MACE-MPA-0 (machine-learned potential) gives trigonal Sn4Pb in P-3m1 a compression modulus of 43 GPa.
DFT (LDA) predicts that cubic MgZrIrIn in F-43m has a compression modulus of 156 GPa.
DFT-PBEsol predicts that TiGeO4 in I41/amd (on the lattice of ZrGeO4) has a compression modulus of 106 GPa.
DFT-PBEsol predicts that RbCdBiBr6 in P312 (on the lattice of CsCdBiBr6) has a compression modulus of 9 GPa.
DFT-PBEsol gives orthorhombic IrCo3Ni2 in Amm2 a compression modulus of 252 GPa.
DFT-PBEsol gives cubic La2AgSi in Fm-3m a compression modulus of 64 GPa.
WC predicts that tetragonal ordered NaIn0.5Al0.5Te2 in I-4 has a compression modulus of 19 GPa.
PET-OMat-S (machine-learned potential) predicts that cubic rubidium (Rb) in Im-3m has a compression modulus of 4 GPa. As measured, Rb (Im-3m) has a bulk modulus of 2.5 GPa (bcc).
MACE-MPA-0 (machine-learned potential) predicts that orthorhombic Ti2TaVGe2 in Immm has a compression modulus of 149 GPa.
SevenNet-0 (machine-learned potential) predicts that rhombohedral ScZn3AlO6 in R3m has a compression modulus of 153 GPa.
PET-OMat-S (machine-learned potential) gives cubic Pd7Ge in Fm-3m a compression modulus of 160 GPa.
PET-MAD-S 1.6 (machine-learned potential) predicts that cubic PtBiS in P213 has a compression modulus of 95 GPa.